[r2SCAN] LaTiSbO6 (P312): bulk modulus = 145 GPa
[r2SCAN] Re2C (R3m, rhombohedral): density = 18.38 g/cm³, energy above competing phases = 135 meV/atom, cohesive energy = 7.52 eV/atom, states at Fermi level = 0.35 per eV per atom
[Boltzmann equation in r2SCAN+U] Ti2VO4 (Fdd2, orthorhombic): share of the lattice thermal conductivity that is tunnelling between modes at 300 K by the Boltzmann equation in r2SCAN+U = 4.47 %, mean width of the phonons, as a share of their frequency, in r2SCAN+U at 300 K = 1.3 %
[r2SCAN, of the electrons alone, at long wavelengths] Na2ZnSiO4 (Pc): birefringence = 0.021, refractive index = 1.623